EuPO4 (P21/c), neutral O vacancy (site 4 of 4), 24-atom cell by HSE → spin polarisation near the Fermi level 100 %, net spin moment of the cell 26 μB